Formula & Space group & Case & Theory & Remark & Result \\
\hline
Cd3HgS4 & P-43m, No. 215 & - & strained cells' levels (r²SCAN, without spin-orbit coupling) & - & conduction-band deformation potential 4.2 eV \\
Cr3SiTi2 & P63/mmc, No. 194 & - & r²SCAN & - & bulk modulus 200 GPa \\
Co2Fe7 & P-3m1, No. 164 & - & r²SCAN & - & ρ_calc 8.22 g/cm³; E_compound − E_competing phases 11 meV per atom; cohesive energy (E_coh) 4.78 eV/atom; DOS at EF 0.33 per eV per atom \\
PbGeO3 (lead metagermanate) & R-3, No. 148 & - & r²SCAN's bands fitted to HSE06's (with spin-orbit coupling) & - & band gap used in the calculation (HSE06 with spin-orbit coupling) 3.67 eV \\
C4LaN8RbSi & I-4, No. 82 & (111) facet & r²SCAN+rVV10 & perhaps lowered by a distortion & specific surface energy 0.73 J/m^2 \\
MgZn4Zr3 & I4/mmm, No. 139 & (314) facet & r²SCAN & - & E_vac − EF 3.82 eV \\
GeSi2Ti5 & Cmcm, No. 63 & (312) facet & r²SCAN & - & E_vac − EF 3.95 eV \\
CdMg2O6W & P21, No. 4 & - & r²SCAN & - & bulk modulus 158 GPa \\
Ca2HoZn3 & P4/mmm, No. 123 & spin-orbit: if heavy & r²SCAN & - & r2SCAN resistivity of a square wire of width 8 nm at 300 K, including any spin-orbit correction 32.0 μΩ cm \\
C4F6Hg & P-1, No. 2 & - & rev-vdW-DF2 & - & ρ_calc 3.74 g/cm³; E_compound − E_competing phases 485 meV per atom \\
Cu2Ni5V & I4/mmm, No. 139 & (116) facet, nonmagnetic calculation & r²SCAN & - & E_vac − EF 4.83 eV \\
MoSn2 & P6222, No. 180 & (10-11) facet & r²SCAN+rVV10 & - & E_vac − EF 4.33 eV \\